Computed values

Task: estimate the r2SCAN+U result for a random alloy of Ni0.625Cu0.375O (Fm-3m).
Answer: mean sizes of spin moments in atomic spheres (Cu) 0.59 μB and mean sizes of spin moments in atomic spheres (Ni) 1.64 μB